Formula & Space group & Case & Theory & Remark & Result \\
\hline
gas-phase reaction MoOBr4 → MoOBr3 + Br & - & - & ωB97M(2)//PBE0-D3(BJ) & - & bond dissociation enthalpy, ΔH_298 137.2 kJ mol⁻¹ \\
wurtzite AlN & P6$_3$mc, hexagonal & S$_{\mathrm{N}}$ defect, q = +1 & r²SCAN & - & shortest S–Al distance around S (×3) 2.20 angstrom; S–Al stretching force constant for the 3 nearest Al neighbors 9.8 eV/Å²; 4th shortest S–Al interatomic distance 2.26 angstrom; bond-stretching force constant k between S and its 4th closest Al atom 6.9 eV/Å² \\
amorphous SiBCN with 8 at.% H (Si$_{28}$B$_{24}$N$_{54}$C$_8$H$_{10}$ model) & - & one triplet O2 molecule, at the bottleneck in one glass model, encircled by 2 Si, 5 B, 2 C and 5 N atoms, centred 1.31 Å from the closest atom of the undistorted host, tightest contact 1.96 Å from guest O to host H & r²SCAN+rVV10 & the glass is a bond-switching model; the search can miss sites where the gas takes an electron or reacts; for the intact gas, which may also react with the glass & jump length across the barrier 5.1 angstrom; largest net host-atom displacement for the hop across the barrier 0.6 angstrom; diffusion barrier of that individual hop from its less stable site, with coarser settings 0.19 eV; single-hop migration barrier from the deeper site (coarser settings) 1.68 eV \\
amorphous SiO2 of ordinary density, built by bond switching & - & reaction Si-O + HF → Si-F + H-O of one molecule with one Si-O bond, at one 1.61 Å bond picked as typical, with the attacked Si bonded to 4 O, and the leaving O to 2 Si at an angle of 141° to the bond, with the molecule beside it, before it reacts & r²SCAN+rVV10 & the glass is a bond-switching model & net Bader charge of the silicon atom under attack 3.27 e; QTAIM charge of the leaving O atom -1.63 e; Bader effective charge of the F atom originating from the molecule -0.79 e; atoms-in-molecules (AIM) net charge of the transferred hydrogen 0.76 e \\